Simulation summary

[r2SCAN on r2SCAN+rVV10 geometries] substitutional Zr on the Zn site at the 180° domain wall lying in the (21-30) plane of wurtzite ZnO, an IDB* with a kink every 2½ cells, whose step moves those kinks, charge +2, one defect per 89 Å² of wall (remark: not checked against measurements; uncorrected for its images' field, which can attract the wall): barrier for the wall to step through the defect (easier direction) = 0.087 eV, barrier for the wall to step through the defect (harder direction) = 0.089 eV, highest overall climb for the wall to pass the defect (easier direction) = 0.743 eV, highest overall climb for the wall to pass the defect (harder direction) = 0.744 eV